Formula, Symmetry, Method, Remark, Conduction-band effective mass [m0]
TlInF3, "C2/m, #12", HISS, -, 0.48
GaAl4PAs4, Imm2, PBEsol, doubtful, 0.32
ordered Ga0.2Al0.8P0.4As0.6, "R3m, #160", r2SCAN+SOC, -, 0.34
MgInSiN3, Cc, LDA, -, 0.30
Sc2AlP3, "C222, #21", PBEsol, doubtful, 2.34
KSrBi, P63/mmc, HSE06, doubtful: the gap is so narrow that the bands may be inverted, 0.06
Na2TeI6, "R-3, #148", rVV10, doubtful, 1.74
CsRb2Au3As2, "R-3m, #166", r2SCAN+D3(BJ), doubtful, 0.33